Formula & Case & Theory & Remark & Solution energy (taking up bixbyite Dy2O3 and giving off rutile TiO2) [eV per Dy] & E$_{vac}$ offset change vs. undoped film (dopant-side face − far face) [eV] \\
\hline
a free-standing (110) film of 6 cation layers cut from rutile (P42/mnm) TiO2 & 2×1 cell, bare, doped with 2 Dy for Ti and 1 O vacancy per 38 Å² cell, dopants in the second cation layer & LDA on r2SCAN+rVV10 geometries & not checked against measurements & 0.553 & 0.30 \\